[PO4]³⁻ in aqueous solution, tetrahedrally coordinated, S = 0 state by B3LYP-D4/C-PCM with no outer waters => phosphorus–oxo bond distance 1.558 Å